1. Ba₂MnRhO₆ (Fm3̄m): r²SCAN+U NN Mn–O separation 1.99 angstrom, NN Rh–O separation 2.00 angstrom, NN Ba–O separation 2.82 angstrom
2. Tb₂Al (Pnma): r²SCAN formation energy -0.35 eV/atom
3. La2Mg3Cu2Al (Cm): r²SCAN calculated bandgap energy 0.00 eV
4. CsRbZn₂Sb₂ (P3̄m1): r²SCAN+rVV10 mean Cs Bader volume 40.3 Å3, mean Rb Bader volume 30.1 Å3, mean Zn Bader volume 22.9 Å3, mean Sb Bader volume 44.7 Å3
5. CaGe(SO₄)₃ (R3c): r²SCAN stiffness coefficient c11 111 GPa, stiffness coefficient c12 38.5 GPa, stiffness coefficient c13 63.5 GPa, stiffness coefficient c33 90.5 GPa, stiffness coefficient c44 52.9 GPa, stiffness coefficient c14 -16.5 GPa
6. Sr2AlHO3 (I4mm): r²SCAN in-plane (ab) electron effective mass 1.0 m_0, electron effective mass m_e* along the c direction 46 m_0
7. Sr₃Pd₄Zn₂ (C2/m): r²SCAN K_0 60 GPa
8. RhPdAuSn (Pmmm): r²SCAN plasma frequency ω_p 2.55 eV, rms band velocity at the Fermi level 3.60 ×10⁵ m/s, ρ·λ 30.3 ×10⁻¹⁶ Ω m², minimum plasma energy ħω_p 2.20 eV, plasma frequency along the direction where it is highest 2.74 eV, ρλ product along the best axis 28.7 ×10⁻¹⁶ Ω m²
9. MgCu₅Ge₂ (P4/mmm): r²SCAN shear modulus 25.3 GPa, E-modulus 70.4 GPa, Poisson's ratio (μ) 0.39, ρ 7.61 g/cc, bulk modulus B 110 GPa, elastic anisotropy (universal index) 13
10. NiRhP (P4/nmm): r²SCAN EFG V_zz (Ni) 0.68 ×10²¹ V/m², (V_xx − V_yy)/V_zz at the Ni site 0.00, magnitude of the Ni quadrupole coupling constant 2.65 MHz, max. NQR freq. (Ni) 1.32 MHz, EFG V_zz (Rh) 0.22 ×10²¹ V/m², (V_xx − V_yy)/V_zz at the Rh site 0.00
11. AgZnInF₆ (P3̄1c): HSE calculated minimum direct energy gap 3.57 eV, calculated band gap including spin-orbit coupling 3.50 eV
12. SrMo₂Ge₂C (P4/mmm): r²SCAN 2p-projected electron count per C site in the occupied bands 3.2, carbon 2p band centre (filled states only, Fermi level at zero) -4.07 eV